DFT results

Crystal & Space group & System & Method & Result \\
\hline
HfNiGeSi & Pmn2$_{1}$, No. 31 & -1.2% isotropic strain within the (010) plane & PBEsol & first-shell Ni bond distance (max.) 2.481 Å; out-of-plane strain ε$_{⊥}$ for the (010) orientation 1.194 % \\
rammelsbergite (NiAs2) & Pnnm & - & PBEsol & first-shell Ni bond distance (max.) 2.370 Å \\
RuNiGe2 & P21/m & +2.4% biaxial strain in the (001) plane & PBEsol & first-shell Ni bond distance (max.) 2.560 Å; out-of-plane strain ε$_{⊥}$ for the (001) orientation -2.370 % \\
HfZrNi2Si4 & Pm & +3% biaxial strain in the (001) plane & LDA & first-shell Ni bond distance (max.) 2.836 Å; out-of-plane strain ε$_{⊥}$ for the (001) orientation -3.354 % \\